T-phase (P42/nmc) HfO2 (101) film with 6 layers of metal ions and vacuum on both sides, indexed on a 3.6 × 3.6 × 5.2 Å cell, bare, doped with 2 Sc for Hf and 1 O vacancy per 45 Å² cell, dopants in the second cation layer by r2SCAN+rVV10 (remark: this method missed its lab check; the doped film is only metastable; includes the doped film's leaving its phase with the dopants in the middle) -> segregation energy from the film's middle (negative if favorable) 0.08 eV per Sc